[r²SCAN+rVV10] cation-codoped polar orthorhombic Hf₀.₅Zr₀.₅O₂ containing Ba (6.25% of cation sites) and Nb (12.5% of cation sites), mechanically free, single Hf₁₃Zr₁₃Nb₄Ba₂O₆₄ SQS, monodomain, long axis as 1, polarization as 3, sign of P taken from the fluorite reference (remark: not checked against measurements): d33 = -1.5 pm/V, d31 = -5.2 pm/V, d32 = -4.4 pm/V, d15 = -4.3 pm/V, d24 = 7.6 pm/V, piezoelectric strain coefficient d33,f of a laterally clamped film, along c = -4.53 pm/V
[r²SCAN+rVV10] polar orthorhombic (Pca21) ZrO2 with Al on 12.5% of the cation sites and compensating vacancies on 3.12% of the O sites, with the dopants filling adjacent cation planes in turn, normal to the polar phase's c axis, stress-free, Zr28Al4O62 cell, single domain, axis 1 the long one and 3 along the polarization as counted from fluorite (remark: not checked against measurements; the polar phase is strongly distorted; uncertain, as one strain is very soft): d33 = -1.5 pm/V, d31 = -3.2 pm/V, d32 = -2.9 pm/V, d15 = -3.9 pm/V, d24 = 17.1 pm/V